DFT results

According to r2SCAN+rVV10, an isolated slab with 8 metal-atom layers built from bulk P42/nmc HfO$_2$ in the (100) orientation (orientation referred to a 3.6 Å × 3.6 Å × 5.2 Å cell, in-plane strain ε$_{xx}$ = ε$_{yy}$ = +3%, uncovered faces) (remark: not checked against measurements) has an in-plane stress along the 5.31 Å cell edge in the bulk crystal at the same strain (tensile positive) of 8.50 GPa, a yy component of the bulk stress tensor at equal strain (x along the 5.31 Å cell vector, z along the film normal, positive for tension) of 7.07 GPa and an absolute off-diagonal in-plane stress σ$_{xy}$ of the equally strained bulk crystal (x ∥ 5.31 Å lattice vector) of 0.03 GPa.